First-principles data

C8H9F8N4NiP (C2/c, monoclinic); r2SCAN+rVV10; average spin moment ms per Ni site including the moments it induces: 2 μ_B